Calculated properties

4H-SiC [P63mc], Ca on Si's site, 4H polytype, charge +1, spin 3/2, on the quasi-cubic site of Si, about Cs symmetry by DD-PBE0 on HSE06 geometries (remark: a state with opposed spins is lower; the ground state is unsure) -> total spin-up minus spin-down population of the C atoms 2.67 electrons, total spin-up minus spin-down population of the Ca atoms 0.22 electrons, total spin-up minus spin-down population of the Si atoms 0.11 electrons